First-principles data

When monoclinic cobalt(III) fluoride (CoF3) [No. 12] is calculated with r2SCAN+U, the energy of the lowest non-ferromagnetic order relative to the ferromagnetic state is -158 meV per magnetic atom.
When tetragonal potassium copper chloride (K4Cu3Cl8) [No. 139] is calculated with r2SCAN+rVV10, the energy of the lowest non-ferromagnetic order relative to the ferromagnetic state is -6.4 meV per magnetic atom.